DFT results

bare Ru(0001) vs. methylated a-SiO2 as a SiOCH model (2.8 nm⁻² Si-CH3, 1.4 nm⁻² OH), initial uptake of bis(ethylcyclopentadienyl)ruthenium after the inhibitor 1,2,4-triazole (100 Pa; a full layer wherever it stays), precursor gas at 10 Pa
functional: transition-state theory on optB88-vdW//r2SCAN+rVV10 (no better than guessing on published processes)
remark: r2SCAN+rVV10 missed its lab check on sticking probabilities; first steps on ideal surfaces, not a film's selectivity; one patch of a glass that a learned potential made; the slab may have a lower form; this approach missed its lab check on selectivity; uptake on Ru(0001) is rough; uptake on SiOCH may be too high
log10 of the Ru(0001)/SiOCH uptake rate ratio at 250 °C: 9.4
log10 of the Ru(0001)/SiOCH uptake rate ratio at 350 °C: 7.0